Calculations on a surface W atom (bonded to 10 W, and to W of the adsorbate; level with the adsorbate-free surface's top heavy atom; one of 2 alike) beside the adsorbed product of the step WF4* → WF3* + F* (earlier: WF6 dissociates at its bond to F, then the fragment gives F to the face) on W(110) (clean surface) (θ = 0.88 nm⁻²) with RPBE ΔSCF on r2SCAN+rVV10 geometries (remark: its lab check passed, but had no case like this; the product may have lower forms) yield a W 4f7/2 binding energy (referenced to the Fermi level, calibrated to one measured line) of 31.00 eV and a W 4f7/2 core-level shift with respect to the substrate line of -0.39 eV.